compound  case  method  remark  cross section at the 1st of 2 maxima in the O K-edge NEXAFS spectrum [Mb]  X-ray absorption cross-section σ at the 2nd of 2 O K-edge peaks [Mb]
amorphous InGaZnO4 of low density (4.75 g/cm³)  O atom (neighbours Ga at 1.84 Å (which has 4 O), In at 2.12 Å (5 O), In at 2.13 Å (6 O)), defect-free, quenched sample 3, 1 eV broadening, energy scale calibrated to ZnO's measured peak  r2SCAN with half a core hole  not checked against measurements; a learned potential made the glass  0.94  1.15